Calculated properties

| Compound | Space group | Case | Functional | ¹³C Fermi contact term a [MHz] | ¹³C anisotropic hyperfine parameter b (A∥ = a + 2b) [MHz] | Site spin magnetisation (Voronoi-cell integration) [electrons] | PAW-sphere p spin population of the atom [electrons] |
|---|---|---|---|---|---|---|---|
| 4H-SiC | P63mc | Co on Si's site, 4H polytype, charge -2, spin 3/2, on the hexagonal site of Si, about C3v symmetry, nucleus: C with 3 Si at 1.82 Å and 1 Co at 2.03 Å, 2.03 Å from the atom with the most spin | DFT-HSE06 | 0.61 | 1.68 | 0.038 | 0.006 |